RhCu (space group P4mm) | LDA | density of states within about 0.2 eV of the Fermi level 1.212 states/eV per atom
Ta5Cr (space group C2/m), +2% uniaxial strain along [001], other dimensions held | HSE06 | density of states within about 0.2 eV of the Fermi level 0.834 states/eV per atom | energy relative to the unstrained cell 5.856 meV/atom | uniaxial stress, positive in tension 5.359 GPa
damiaoite (PtIn2) | LDA+SOC | density of states within about 0.2 eV of the Fermi level 0.375 states/eV per atom | mean Fermi velocity 11.03 10⁵ m/s
CaCu2In (space group P4/mmm) | PBEsol | density of states within about 0.2 eV of the Fermi level 0.400 states/eV per atom | mean Fermi velocity 7.446 10⁵ m/s | shear modulus (Hill average) 27.37 GPa | Young's modulus (Hill average) 71.98 GPa | elastic constant C11 108.9 GPa | elastic constant C12 40.92 GPa
HfW2N2 (space group Immm) | r2SCAN | density of states within about 0.2 eV of the Fermi level 0.342 states/eV per atom | Drude plasma energy (mean over directions) 4.392 eV | resistivity times mean free path, ρλ (mean over directions) 13.66 10⁻¹⁶ Ω m²
LaRu2P2 (space group I4/mmm) | PBEsol | density of states within about 0.2 eV of the Fermi level 0.502 states/eV per atom
YPd (space group Cmcm), +1.2% [010] uniaxial strain | HSE03 | density of states within about 0.2 eV of the Fermi level 0.598 states/eV per atom | mean Fermi velocity 5.150 10⁵ m/s | energy relative to the unstrained cell 0.767 meV/atom | uniaxial stress, positive in tension 0.911 GPa
La2InSi (space group P4/mmm) | PBEsol | density of states within about 0.2 eV of the Fermi level 0.650 states/eV per atom | mean Fermi velocity 3.972 10⁵ m/s | shear modulus (Hill average) 30.67 GPa | Young's modulus (Hill average) 78.98 GPa | elastic constant C11 98.08 GPa | elastic constant C12 52.41 GPa